DFT-PBEsol gives the point defect Nb_Ta in Ti3Ta2C4 [C2/m, #12] (sublattice concentration 1/6) a density of states within about 0.4 eV of the Fermi energy of 0.331 states/eV per atom.
LAK gives WSi2 [Cmcm] a density of states within about 0.4 eV of the Fermi energy of 0.311 states/eV per atom.